Simulation summary

With HSE06 trap levels in multiphonon rate equations with Poisson's equation, we obtain for a 3-fold coordinated fluorine atom in a 3.2 nm HfO2 dielectric (1.3 nm SiO2 underlayer, +0.2 V dipole) a log10 of the threshold drift in mV of -0.941.